[r2SCAN+rVV10] tetragonal TiGeTe [P4/nmm]: small-sphere absorption in water over the 400–700 nm range = 10 μm²/μm³, small-sphere absorption in water over the 700–1350 nm range = 5.2 μm²/μm³
[r2SCAN+rVV10] monoclinic Ta₂WSe₆ [C2/m]: small-sphere absorption in water over the 400–700 nm range = 12 μm²/μm³, small-sphere absorption in water over the 700–1350 nm range = 5.6 μm²/μm³
[r2SCAN meta-GGA] tetragonal LaAuIn₆ [P4/mmm]: small-sphere absorption in water over the 400–700 nm range = 11 μm²/μm³, small-sphere absorption in water over the 700–1350 nm range = 4.0 μm²/μm³
[r2SCAN meta-GGA] rhombohedral AuZn₁₂Ga₆ [R3̄]: small-sphere absorption in water over the 400–700 nm range = 7.3 μm²/μm³, small-sphere absorption in water over the 700–1350 nm range = 2.2 μm²/μm³
[r2SCAN meta-GGA] tetragonal Cu₅Ag₂ [I4/mmm]: small-sphere absorption in water over the 400–700 nm range = 29 μm²/μm³, small-sphere absorption in water over the 700–1350 nm range = 1.1 μm²/μm³
[r2SCAN meta-GGA] WAlB [Cmcm]: small-sphere absorption in water over the 400–700 nm range = 7.2 μm²/μm³, small-sphere absorption in water over the 700–1350 nm range = 6.6 μm²/μm³
[r2SCAN meta-GGA] cubic MoCr₂ [Fd3̄m]: small-sphere absorption in water over the 400–700 nm range = 8.0 μm²/μm³, small-sphere absorption in water over the 700–1350 nm range = 3.0 μm²/μm³
[r2SCAN meta-GGA] orthorhombic Y₄AlS₃ [Cmmm]: small-sphere absorption in water over the 400–700 nm range = 27 μm²/μm³, small-sphere absorption in water over the 700–1350 nm range = 9.5 μm²/μm³